Computed values

* LiAg2InCl6 (space group R3), on the lattice of LiAg2BiCl6: PBEsol conduction-band effective mass 0.38 m0
* Al2Te3 (space group I41md): PBEsol conduction-band effective mass 0.36 m0
* CsSr2BiO5 (space group Immm): r2SCAN conduction-band effective mass 0.57 m0
* 4H-germanium carbide (space group P63mc): HSE06 conduction-band effective mass 0.35 m0
* C18H8N4O2 (space group C2/m), -2% uniaxial strain along [100]: HSE06+D3(BJ) (remark: doubtful) conduction-band effective mass 2.35 m0
* ilmenite-type MgGeO3 (space group R-3): PBEsol conduction-band effective mass 0.33 m0
* Cd2ZnS2Se (space group P3m1), at 1.5 GPa: r2SCAN conduction-band effective mass 0.14 m0
* C10H6Te2 (space group P-1): HSE06+D3 conduction-band effective mass 1.75 m0
* CsBiS2 (space group R3m): HSE06 conduction-band effective mass 0.25 m0
* LiPbBr3 (space group Pm-3m): LDA conduction-band effective mass 0.55 m0
* Ba2CdF6 (space group I4/mmm): TASK conduction-band effective mass 0.67 m0
* sulfur (space group P3221), at 1 GPa: rev-vdW-DF2 conduction-band effective mass 0.52 m0
* Ba3Ti2O7 (space group Imm2): r2SCAN conduction-band effective mass 0.93 m0
* Mg3Pb3Se5Te (space group P3m1): TM conduction-band effective mass 0.75 m0
* SrCr2O5 (space group P21/m): HISS conduction-band effective mass 3.44 m0
* C2HgN2Se2 (space group P21/c), -3% uniaxial strain along [010]: r2SCAN+D3(BJ) conduction-band effective mass 1.02 m0